At the PBE0-D3(BJ) level, the gas-phase reaction GaF(OH)2 → Ga(OH)2 + F shows a Ga-F distance to the leaving ligand in the reactant of 1.746 Å, a total Wiberg-Mayer bond order to the leaving ligand of 0.67, a relaxed force constant of the bond that breaks of 403 N/m, a Bader charge on the leaving ligand in the reactant of -0.73 e and an electronic dissociation energy to unrelaxed fragments of 516 kJ/mol.